DFT results

- MnFe2CoNi8 (P4mm): PET-OMat-S (machine-learned potential) frequency of the lowest Γ-point optical mode (negative values denote imaginary frequencies) 111.8 cm^-1
- MoHfCN (P4/mmm): PBEsol frequency of the lowest Γ-point optical mode (negative values denote imaginary frequencies) 124.2 cm^-1
- GaAlNP (P3m1), -2% uniaxial strain along [11-20]: MACE-MPA-0+D3(BJ) (machine-learned potential) frequency of the lowest Γ-point optical mode (negative values denote imaginary frequencies) 114.3 cm^-1
- ZrO2 (Fm-3m), on the lattice of CeO2: SevenNet-0 (machine-learned potential) frequency of the lowest Γ-point optical mode (negative values denote imaginary frequencies) -201.5 cm^-1
- Ca2LuTaO6 (P4/mmm): r2SCAN+D3(BJ) frequency of the lowest Γ-point optical mode (negative values denote imaginary frequencies) -207.1 cm^-1
- ZrMo2N3 (C2/m): MACE-MPA-0 (machine-learned potential) frequency of the lowest Γ-point optical mode (negative values denote imaginary frequencies) -101.9 cm^-1
- SnGe (P63mc), +1.6% uniaxial strain along [11-20], other dimensions held: r2SCAN frequency of the lowest Γ-point optical mode (negative values denote imaginary frequencies) 41.03 cm^-1
- Mg2SiO4 (P-3m1), +2% uniaxial strain along [0001]: r2SCAN frequency of the lowest Γ-point optical mode (negative values denote imaginary frequencies) 149.5 cm^-1
- ordered Mg0.75Zn0.25S (Pm-3m): PET-OMAD-S+D3(BJ) (machine-learned potential) frequency of the lowest Γ-point optical mode (negative values denote imaginary frequencies) 78.24 cm^-1
- Pt6TiSi2 (P-6): PET-OMat-S (machine-learned potential) frequency of the lowest Γ-point optical mode (negative values denote imaginary frequencies) 51.49 cm^-1
- HfSnO4 (Cmmm), +2.4% uniaxial strain along [100]: PET-OMAD-S (machine-learned potential) frequency of the lowest Γ-point optical mode (negative values denote imaginary frequencies) 80.65 cm^-1
- BaSrHf2O6 (Fm-3m): PBEsol frequency of the lowest Γ-point optical mode (negative values denote imaginary frequencies) -127.4 cm^-1
- dhcp Al, +3% biaxial strain in the (0001) plane: PBEsol frequency of the lowest Γ-point optical mode (negative values denote imaginary frequencies) 93.28 cm^-1
- antiperovskite Ca3SnO, -0.75% biaxial strain in the (001) plane: optB86b-vdW frequency of the lowest Γ-point optical mode (negative values denote imaginary frequencies) 117.9 cm^-1
- InGaAl2Se6 (R3): PET-MAD-S 1.6 (machine-learned potential) frequency of the lowest Γ-point optical mode (negative values denote imaginary frequencies) 73.00 cm^-1
- In3GaSe3S (P3m1), at 4 GPa: r2SCAN+rVV10 frequency of the lowest Γ-point optical mode (negative values denote imaginary frequencies) 32.17 cm^-1
- Heusler VCo2Al: PBEsol frequency of the lowest Γ-point optical mode (negative values denote imaginary frequencies) 229.1 cm^-1
- fluorite-type CoSi2 (Fm-3m), +2% uniaxial strain along [111]: GFN1-xTB (tight binding) frequency of the lowest Γ-point optical mode (negative values denote imaginary frequencies) 297.1 cm^-1
- GeBi2Te4, sheet, +1.6% biaxial strain in its plane: r2SCAN frequency of the lowest Γ-point optical mode (negative values denote imaginary frequencies) 24.63 cm^-1
- ScSn3Ge4 (Pm-3m): PBE frequency of the lowest Γ-point optical mode (negative values denote imaginary frequencies) -55.46 cm^-1
- ordered CdSe0.5Te0.5 (R3m): PBE frequency of the lowest Γ-point optical mode (negative values denote imaginary frequencies) 30.48 cm^-1
- Cd2BVO6 (R3): PET-OMat-S (machine-learned potential) frequency of the lowest Γ-point optical mode (negative values denote imaginary frequencies) 73.96 cm^-1
- CdVBiO6 (P-1): PET-MAD-S 1.6 (machine-learned potential) frequency of the lowest Γ-point optical mode (negative values denote imaginary frequencies) 67.16 cm^-1
- ordered Ga0.5Al0.5P (P3m1): PBE frequency of the lowest Γ-point optical mode (negative values denote imaginary frequencies) 92.73 cm^-1